Nb2V5MnSiB4 (space group I4cm), (001) surface, no spin / r2SCAN meta-GGA / surface energy: 2.8 J/m2
(101̄3)-oriented AlFe₃Nb₂ surface (space group P6₃/mmc, hexagonal) / r2SCAN meta-GGA / surface energy: 2.6 J/m2